Calculated properties

rev-vdW-DF2 run on ZrTiSe4 [P2/m], neutral Zr-on-Ti antisite, 24-atom cell, from the pure elements (remark: doubtful: it includes the strain energy of another functional's geometry) finished: formation energy = -0.51 eV